First-principles data

With HSE06 on r²SCAN geometries, we obtain for an In atom (bonded to 6 O; 2.59 Å from the defect) at an O vacancy holding two H (charge +2; as one H on metal and a hydroxyl; the missing O was bonded to 2 In and 2 Zn; nearest metals Zn at 1.7 Å, Zn at 1.9 Å, In at 2.9 Å, In at 3.4 Å and Ga at 3.5 Å) in amorphous InGaZnO<sub>4</sub> cooled from the melt at 270 K/ps (remark: such values missed their lab check, which had only other elements; a learned potential made the glass; includes a lasting rearrangement of the glass) a quadrupole coupling C_Q of ¹¹⁵In of -115 MHz.